Simulation summary

Within PBE, γ-Ge3N4 (Fd-3m) (remark: doubtful) is found to have a total energy with respect to the P63/m structure of 72.89 meV atom⁻¹. NbIr2RuO8 (#35) (biaxially strained by -1% in the (001) plane) was studied in PBEsol, where its distance from Ir to its farthest first-shell neighbor equals 2.062 Å and its strain perpendicular to the (001) plane equals 1.016 %. Mo2KS6 (#227) was studied in PW91 (remark: doubtful: it includes the strain energy of another functional's geometry), where its E_f equals -0.4 eV atom⁻¹. Within PBEsol, Co2GdKO6 (#123) is found to have a V/N of 10 Å3/atom. Within PBEsol, TaVN2 (P-6m2) (+2% biaxial strain in the (0001) plane, other dimensions held) is found to have a density of states N(E) averaged over approximately EF ± 0.2 eV of 0.120 states/eV per atom, an energy difference ΔE with respect to the unstrained lattice of 18.90 meV atom⁻¹ and a mean in-plane stress (negative in compression) of 15.33 GPa. Ti8C5 (#166) (biaxially strained by -1.5% in the (0001) plane) was studied in PBE, where its density of states N(E) averaged over approximately EF ± 0.4 eV equals 0.508 states/eV per atom, its energy difference ΔE with respect to the unstrained lattice equals 7.497 meV atom⁻¹ and its mean in-plane stress (negative in compression) equals -6.474 GPa. Within PBE+D3, Al5Ga2P2As5 (#160) is found to have an E_f of -0.5 eV atom⁻¹. C14 Os2Sc (+0.5% strain applied along the [1-100] axis) was studied in r2SCAN, where its density of states N(E) averaged over approximately EF ± 0.4 eV equals 0.846 states/eV per atom.